DFT results

HSE06 run on quartz (SiO₂) (space group #154), Al substitutional on Si neighboring Na in an interstitial position (Al_Si–Naᵢ), charge +1, spin 1/2, about C1 symmetry, nucleus: Si with 4 O at 1.59 to 1.68 Å, 1.68 Å from the atom with the most spin (remark: HSE06, which gave the structure, may spread the hole too far; the isotropic part lacks core polarization) finished: principal ²⁹Si hyperfine value (smallest in size) = 23.1 MHz, principal ²⁹Si hyperfine value (middle in size) = 24.7 MHz, principal ²⁹Si hyperfine value (largest in size) = 25.4 MHz
HSE06 run on 4H-SiC (space group #186), Ag substitutional on Si (AgSi), 4H polytype, charge 0, spin 3/2, on the hexagonal site of Si, about C3v symmetry, nucleus: Si with 4 C at 1.84 to 1.89 Å, 3.11 Å from the atom with the most spin, mean of 6 alike (remark: the isotropic part lacks core polarization) finished: principal ²⁹Si hyperfine value (smallest in size) = 5.59 MHz, principal ²⁹Si hyperfine value (middle in size) = 6.30 MHz, principal ²⁹Si hyperfine value (largest in size) = 6.40 MHz
HSE06 run on diamond cubic Si, substitutional N impurity neighboring a substitutional S impurity (NSi–SSi), charge 0, spin 1/2, about C3v symmetry, nucleus: Si with 4 Si at 2.35 to 2.41 Å, 5.92 Å from the atom with the most spin, mean of 6 alike (remark: the cell is far too small for this state; sensitive to the k-mesh; rough, as it's sensitive to the k-mesh; the isotropic part lacks core polarization) finished: principal ²⁹Si hyperfine value (smallest in size) = -12.4 MHz, principal ²⁹Si hyperfine value (middle in size) = -13.0 MHz, principal ²⁹Si hyperfine value (largest in size) = -14.1 MHz
HSE06 run on zinc-blende GaP (space group #216), Si substitutional on Ga neighboring a vacancy on the Ga sublattice (SiGa–VGa), charge 0, spin 1, about Cs symmetry, nucleus: Si with 4 P at 2.23 to 2.30 Å, part of the defect, 4.55 Å from the atom with the most spin (remark: the isotropic part lacks core polarization) finished: principal ²⁹Si hyperfine value (smallest in size) = 3.13 MHz, principal ²⁹Si hyperfine value (middle in size) = 3.46 MHz, principal ²⁹Si hyperfine value (largest in size) = 3.85 MHz
HSE06 run on Si₂N₂O (space group #36), F substitutional on O neighboring a N-on-O antisite (FO–NO), charge +1, spin 1/2, about Cs symmetry, nucleus: Si with 1 O at 1.62 Å and 3 N at 1.71 to 1.74 Å, 4.18 Å from the atom with the most spin, mean of 2 alike (remark: the isotropic part lacks core polarization) finished: principal ²⁹Si hyperfine value (smallest in size) = -2.81 MHz, principal ²⁹Si hyperfine value (middle in size) = -2.99 MHz, principal ²⁹Si hyperfine value (largest in size) = -4.50 MHz
HSE06 run on beta-Si₃N₄, Si-on-N antisite neighboring a Ti substitutional on Si (SiN–TiSi), charge 0, spin 1/2, on the N site with 3 Si at a mean 1.73 Å, about Cs symmetry, nucleus: Si with 4 N at 1.72 to 1.73 Å, 3.53 Å from the atom with the most spin, mean of 2 alike (remark: the isotropic part lacks core polarization) finished: principal ²⁹Si hyperfine value (smallest in size) = -12.2 MHz, principal ²⁹Si hyperfine value (middle in size) = -12.8 MHz, principal ²⁹Si hyperfine value (largest in size) = -14.4 MHz
HSE06 run on α-Al₂O₃, Ca substitutional on Al neighboring a Si substitutional on Al (CaAl–SiAl), charge -1, spin 1/2, about C1 symmetry, nucleus: Si with 3 O at 1.67 to 1.75 Å, part of the defect and with the most spin (remark: this charge is never the stable one; the isotropic part lacks core polarization) finished: principal ²⁹Si hyperfine value (smallest in size) = -2447 MHz, principal ²⁹Si hyperfine value (middle in size) = -2449 MHz, principal ²⁹Si hyperfine value (largest in size) = -2592 MHz
HSE06 run on monoclinic HfO₂ (space group #14), Nb substitutional on Hf neighboring a Si substitutional on Hf (NbHf–SiHf), charge 0, spin 1/2, about C1 symmetry, nucleus: Si with 4 O at 1.64 to 1.72 Å, part of the defect, 3.81 Å from the atom with the most spin (remark: the isotropic part lacks core polarization) finished: principal ²⁹Si hyperfine value (smallest in size) = -0.54 MHz, principal ²⁹Si hyperfine value (middle in size) = -0.55 MHz, principal ²⁹Si hyperfine value (largest in size) = -1.46 MHz
HSE06 run on HfSiO₄ (space group #141), vacancy on the Si sublattice (VSi), charge +2, spin 2, about Cs symmetry, nucleus: Si with 5 O at 1.65 to 1.86 Å, part of the defect, 3.28 Å from the atom with the most spin (remark: a lower, rearranged state exists; the state is in doubt; the isotropic part lacks core polarization) finished: principal ²⁹Si hyperfine value (smallest in size) = 9.98 MHz, principal ²⁹Si hyperfine value (middle in size) = 10.3 MHz, principal ²⁹Si hyperfine value (largest in size) = 10.4 MHz
HSE06 run on rutile GeO₂ (space group #136), Si substitutional on Ge neighboring a vacancy on the Ge sublattice (SiGe–VGe), charge -2, spin 1, about C1 symmetry, nucleus: Si with 6 O at 1.76 to 1.81 Å, part of the defect, 5.4 Å from the atom with the most spin (remark: the isotropic part lacks core polarization) finished: principal ²⁹Si hyperfine value (smallest in size) = 11.6 MHz, principal ²⁹Si hyperfine value (middle in size) = 12.6 MHz, principal ²⁹Si hyperfine value (largest in size) = 13.0 MHz